Simulation summary

PBE0-D3(BJ)//ωB97X-D3(BJ) run on gas-phase dissociative ionization e⁻ + GaH2(OSiMe3) → GaH2⁺ + OSiMe3 + 2 e⁻ (remark: not checked against measurements) finished: thermochemical threshold energy at 0 K = 11.61 eV
r²SCAN+rVV10 run on Si(001)-2×1 with all other surface sites capped by H, gain peak (mostly the Si-H stretch of SiH2 bonded to Cl and Ge) in the infrared difference spectrum (after less before, reacting groups only, field normal to the surface, 20 cm-1 line width) of the step SiH2Cl2(g) → SiH2Cl* + Cl* (at neighbouring atoms of two dimers in one row (bare Ge and bare Ge)), slab model with a cell area of 2.4 nm² (remark: the product may have lower forms) finished: harmonic wavenumber = 2217 cm-1
HSE06 on r²SCAN+rVV10 geometries run on yttrium-doped Al0.67Sc0.33N, hexagonal BN-like polymorph with planarity enforced, 8.33% cation-site doping, in-plane cell vectors of the wurtzite phase's (0001) plane scaled by 0% biaxial strain, one special quasi-random Al28Sc16Y4N48 cell (remark: not checked against measurements) finished: highest filled level relative to the wurtzite film's (aligned at the anions) = 1.30 eV, lowest empty level relative to the wurtzite film's (aligned at the anions) = -0.85 eV
r²SCAN molecular dynamics run on clean (100)-oriented tungsten surface, one impact of a neutral 8 eV He atom, incident along the normal, on a line that passes 0.81 Å from W at the top and 1.67 Å from W 1.5 Å below the top, slab at 0 K (remark: one trajectory, not a mean) finished: kinetic energy of the atoms that stay (at the run's end, after 116 fs) = 0.12 eV, gain in potential energy (at the run's end, after 116 fs) = 0.21 eV, energy carried off by the damping that stands for the surrounding solid (at the run's end, after 116 fs) = 0.02 eV
HSE06 run on hafnon (HfSiO4), Cl at the O position finished: distance from the Cl atom to its nearest neighbour, Si (charge +1) = 2.06 Å, displacement of the Cl atom from the lattice site (charge +1) = 0.15 Å, distance from the Cl atom to its nearest neighbour, Hf (charge -1) = 2.38 Å, displacement of the Cl atom from the lattice site (charge -1) = 0.24 Å
ωB97X-D3(BJ) run on the gas-phase insertion SiHCl3 + SiF2 → SiHF2SiCl3 finished: activation entropy at 298 K and 1 bar (from separated reactants, singlet path) = -160.8 J/(mol K), zero-point contribution to the activation enthalpy (from separated reactants, singlet path) = 1.5 kJ/mol
HSE06 run on monoclinic ZrO2 (#14), Te at the O position, on O bonded to 3 Zr at 2.09 Å on average, magnetization 0 μB per cell at charge +8 and 1 μB per cell at charge +7 (remark: it has rearranged away from the named sites; one charge is never the lowest (negative U); an unsure charge correction) finished: transition level above valence band (+8/+7) = 1.80 eV, transition level below conduction band (+8/+7) = 3.48 eV
ωB97M-V//ωB97X-D3(BJ) run on the gas-phase dissociative ionization e⁻ + CHFClBr → CHFCl⁺ + Br + 2 e⁻ finished: thermochemical threshold energy at 0 K = 11.03 eV
r²SCAN+rVV10 on rescaled PBEsol geometries run on Cu (Fm-3m), adsorbed atomic Se on the (111) surface, unreconstructed, with the A step (close-packed, with a square microfacet), on the vicinal (557) surface with terraces 12.4 Å wide, one Se per 7.6 Å of step, with Se in the terrace's middle, in an hcp hollow, bonded to 3 Cu of the terrace (remark: not checked against measurements) finished: energy relative to its best terrace site = 0.10 eV
RPBE//PBE0-D3(BJ) run on gas-phase reaction AlCpI2 → AlCp + I2 (remark: not checked against measurements) finished: reaction enthalpy at 298 K = 248.4 kJ/mol
r²SCAN on rescaled PBEsol geometries run on Co (Fm-3m), free-standing 0.2 nm thick (111) film, 1 atomic layer, 300 K, current along [10-1] (remark: not checked against measurements) finished: ballistic conductance per width (Fermi level shifted by -0.2 eV) = 6.47 G₀/nm, ballistic conductance per width (Fermi level shifted by -0.1 eV) = 6.45 G₀/nm, ballistic conductance per width (Fermi level shifted by +0.1 eV) = 5.75 G₀/nm, ballistic conductance per width (Fermi level shifted by +0.2 eV) = 5.63 G₀/nm
LDA run on defective WZ Zn0.67Mg0.33O with an uncompensated vacancy fraction of 2.08% on the O sublattice, 0 GPa, Zn32Mg16O47 quasirandom supercell, single configuration (remark: the same calculation in HSE06 missed its lab check) finished: theoretical band gap (counting any defect levels) = 1.79 eV